With r2SCAN meta-GGA, we obtain for SnIrCa (space group Pnma) a bulk modulus K of 98 GPa. Calculations on Al$_{4}$CoSc$_{2}$Si$_{2}$ (space group I4/mmm) with r2SCAN meta-GGA yield a bulk modulus K of 110 GPa. Calculations on BiCuSr (space group P6$_{3}$/mmc) with r2SCAN meta-GGA yield a bulk modulus K of 46 GPa. With r²SCAN+U, we obtain for MnMg$_{2}$BiO$_{6}$ (space group P1) a bulk modulus K of 151 GPa. Calculations on Nb$_{2}$TaC$_{2}$ (space group R$\bar{3}$m) with r2SCAN meta-GGA yield a bulk modulus K of 264 GPa. With r²SCAN+rVV10, we obtain for Sn$_{2}$BaO$_{3}$ (space group C2/c) a bulk modulus K of 47 GPa. Calculations on Ni$_{4}$ScSi$_{2}$ (space group P4$_{2}$/mnm) with r2SCAN meta-GGA yield a bulk modulus K of 180 GPa. With r2SCAN meta-GGA, we obtain for PdAuO2 (space group C2/m) a bulk modulus K of 142 GPa. Calculations on NiAg$_{2}$GeO$_{4}$ (space group P2/m) with r²SCAN+U yield a bulk modulus K of 155 GPa. Calculations on In$_{2}$PuSb (space group P4/mmm) with r2SCAN meta-GGA yield a bulk modulus K of 55 GPa. Calculations on CdMgSeS (space group P3m1) with r2SCAN meta-GGA yield a bulk modulus K of 54 GPa. With r2SCAN meta-GGA, we obtain for PtAg7 (space group Fm-3m) a bulk modulus K of 121 GPa. With r2SCAN meta-GGA, we obtain for PdAsSe (space group P2$_{1}$3) a bulk modulus K of 104 GPa. Calculations on MoPd3 (space group Pmmn) with r2SCAN meta-GGA yield a bulk modulus K of 229 GPa. With r2SCAN meta-GGA, we obtain for AlMoSi (space group P3$_{2}$12) a bulk modulus K of 190 GPa. With r2SCAN meta-GGA, we obtain for AlPtPr (space group P$\bar{6}$2m) a bulk modulus K of 103 GPa. Calculations on SnAu$_{4}$Ag$_{4}$ (space group I4/mmm) with r²SCAN+rVV10 yield a bulk modulus K of 125 GPa. With r²SCAN+U, we obtain for Mn$_{2}$Na$_{3}$SbO$_{6}$ (space group C2/m) a bulk modulus K of 101 GPa. Calculations on Co$_{3}$Fe$_{2}$Mn (space group P4/mmm) with r2SCAN meta-GGA yield a bulk modulus K of 206 GPa. Calculations on CaYO$_{4}$B (space group Pnma) with r2SCAN meta-GGA yield a bulk modulus K of 102 GPa. Calculations on Sn$_{3}$K$_{2}$O$_{7}$ (space group Pnma) with r2SCAN meta-GGA yield a bulk modulus K of 96 GPa. With r2SCAN meta-GGA, we obtain for AlInTe$_{3}$ (space group Cc) a bulk modulus K of 24 GPa. Calculations on Zn$_{4}$Hf (space group Imma) with r2SCAN meta-GGA yield a bulk modulus K of 107 GPa. With r2SCAN meta-GGA, we obtain for Mn$_{2}$Ag$_{3}$Ba$_{4}$O$_{4}$S$_{4}$ (space group Ibam) a bulk modulus K of 77 GPa. With r²SCAN+rVV10, we obtain for Co$_{3}$FeGe (space group Cmcm) a bulk modulus K of 199 GPa. Calculations on Rh$_{3}$HfGe$_{2}$ (space group P6$_{3}$/mmc) with r2SCAN meta-GGA yield a bulk modulus K of 208 GPa. Calculations on GaZn$_{2}$Mn (space group P4/mmm) with r2SCAN meta-GGA yield a bulk modulus K of 91 GPa. With r2SCAN meta-GGA, we obtain for Ni$_{9}$Mn$_{2}$W (space group P4/mmm) a bulk modulus K of 208 GPa. Calculations on HgNa$_{3}$F$_{7}$ (space group P1) with r2SCAN meta-GGA yield a bulk modulus K of 14 GPa. With r2SCAN meta-GGA, we obtain for zirconium monotelluride (space group P$\bar{6}$m2) a bulk modulus K of 100 GPa. With r2SCAN meta-GGA, we obtain for TlAs (space group F$\bar{4}$3m) a bulk modulus K of 46 GPa. With r2SCAN meta-GGA, we obtain for ZnHg$_{2}$Te$_{3}$ (space group Cc) a bulk modulus K of 43 GPa.